CdMg$_{7}$S$_{6}$Se$_{2}$ in P3m1, no. 156 | MS0 | reciprocal of the direction-averaged inverse hole effective mass: 0.695 m_0
CaZn$_{2}$O$_{3}$ in Immm, no. 71, at 5 GPa | DFT-HSE06 | mean atomic volume: 11.2 Å3/atom
ZrAg5 in P4/mmm | TPSS | E$_{f}$: -0.01 eV atom⁻¹
HfIr in P4/mmm, no. 123 | DFT-r2SCAN | crystallographic density D$_{x}$: 17.89 g/cc | avg. NN distance r$_{NN}$: 2.834 angstrom | unit cell dimension a: 3.079 angstrom | length of lattice vector c: 3.628 angstrom | Hf-site bond length averaged over the 12 nearest neighbours: 2.916 angstrom
C$_{9}$H$_{5}$N in P$\bar{1}$, no. 2, at 2 GPa | PBEsol+D3 (remark: doubtful) | electron band mass: 2.81 m_0
Cs$_{5}$CoSO$_{2}$ in P4/mmm, no. 123 | DFT-PBEsol | calculated energy band gap: 0.58 eV
HfZr6In in Amm2, +1.6% uniaxial strain along [001] | HSE12s | calculated energy band gap: 0.00 eV
Sn$_{6}$S$_{2}$PoTe$_{3}$ in C2/m, no. 12, +0.75% uniaxial strain along [010] | DFT-PBEsol | 589 nm reflectivity: 72.41 % | refractive index at 589 nm: 3.559 | k at 589 nm: 5.551 | refractive index at 193 nm: 1.264 | k at 193 nm: 1.953
AgAlTiO$_{4}$ in I$\bar{4}$, no. 82 | DFT-r2SCAN | crystallographic density D$_{x}$: 3.868 g/cc | avg. NN distance r$_{NN}$: 1.844 angstrom | unit cell dimension a: 5.053 angstrom | length of lattice vector c: 24.89 angstrom | Ti-site bond length averaged over the 4 nearest neighbours: 1.822 angstrom
SrRh2O6 in P-31m | DFT-PBEsol | DOS within ~0.2 eV of E$_{F}$: 0.873 states/eV per atom | degree of spin polarisation around E$_{F}$: 14.37 % | max. atomic spin moment m$_{s}$: 0.235 μB
HfTaS2Se2 in C2/m, -1.5% biaxial strain in the (100) plane | DFT (LDA) | calculated energy band gap: 0.00 eV
strontia in P6$_{3}$/mmc, no. 194, +2% biaxial strain in the (11-20) plane, other dimensions held | SCAN | optical transition energy (median): 8.666 eV
TiSSe in I2$_{1}$2$_{1}$2$_{1}$, no. 24, +1% uniaxial strain along [010] | DFT-PBEsol | electron band mass: 1.35 m_0
CsInSnF$_{6}$ in P312, no. 149 | PBEsol+D3(BJ) (remark: doubtful: it relaxed to a cell whose proportions differ from the given one's by over 8%) | E$_{f}$: -2.59 eV atom⁻¹
Sr$_{2}$LuNbO$_{6}$ in C2/m, no. 12 | revTPSS (remark: doubtful: it includes the strain energy of another functional's geometry) | E$_{f}$: -3.09 eV atom⁻¹
V$_{4}$Pd$_{3}$Pt in Fmm2, no. 42 | SOGGA | DOS within ~0.2 eV of E$_{F}$: 1.147 states/eV per atom
Ba$_{4}$Zn$_{2}$PNAs$_{2}$ in Pm, no. 6, -1.5% biaxial strain in the (001) plane | BLYP+D3(BJ) | calculated energy band gap: 0.58 eV
Ni$_{2}$Al$_{3}$ in I4/mmm, no. 139 | PBEsol+DMFT | highest long-lived on-site d-electron moment in the paramagnetic (PM) phase: 0.027 μB | highest instantaneous on-site magnetic moment of the d electrons: 0.927 μB | QP mass enhancement: 1.103
CaLa$_{2}$Zn$_{6}$ in P6/mmm, no. 191, -1.5% uniaxial strain along [0001] | PET-OMat-S (machine-learned potential) | mean atomic volume: 22.6 Å3/atom
VW$_{3}$O$_{8}$ in Immm, no. 71, -1.2% uniaxial strain along [001] | DFT-HSE06 | max. atomic spin moment m$_{s}$: 1.819 μB
Fe$_{2}$Ni$_{9}$Ge in P4/mmm, no. 123 | DFT-HSE06 | mean atomic volume: 11.3 Å3/atom
Lu2NBi in P4/nmm | DFT-PBEsol (remark: doubtful: the cell is unstable against strain in DFT) | modulus of rigidity (Hill average): 24.99 GPa | Young's modulus (Voigt–Reuss–Hill average): 68.05 GPa | elastic tensor component C$_{11}$: 129.9 GPa | elastic tensor component C$_{12}$: 126.2 GPa | elastic tensor component C$_{13}$: 26.16 GPa | elastic tensor component C$_{33}$: 139.4 GPa
HfZrTi$_{2}$Mn$_{2}$Ru$_{2}$ in P$\bar{4}$m2, no. 115 | SevenNet-l3i5 (machine-learned potential) | mean atomic volume: 15.5 Å3/atom
NpNi2Ge2 in P4/mmm, +0.5% uniaxial strain along [001] | DFT-PBEsol | DOS within ~0.4 eV of E$_{F}$: 1.799 states/eV per atom | max. atomic spin moment m$_{s}$: 3.558 μB